First-principles data

Calculations on a shorted capacitor of polar (Pca21) Hf0.5Zr0.5O2 (001) between Ti-ended TiN(111) electrodes (8 cation planes thick, ordered alloy, rock-salt TiN strained to fit the film, abrupt single-domain model, polarization counted from cubic fluorite, with 1 O added for each outermost cation at its top interface, polarized away from the top interface) with TASK on r2SCAN+rVV10 geometries (remark: the same calculation in HSE06 missed its lab check; the film became distorted at an interface) yield an electron Schottky barrier height with polarization pointing toward the interface of 0.52 eV.